[r2SCAN meta-GGA] Cs2NiTe2 (P-1): calculated direct band gap = 0.42 eV